Computed values

- YAg6F12 in R-3: r2SCAN meta-GGA field gradient Vzz (Ag) 6.64 ×10²¹ V/m², field gradient's asymmetry (Ag) 0.51, field gradient Vzz (Y) 4.04 ×10²¹ V/m², field gradient's asymmetry (Y) 0.00
- Cu6SnO8 in Fm-3m: r2SCAN meta-GGA sizes of spin moments (with spin-orbit coupling, Cu) 0.55 μB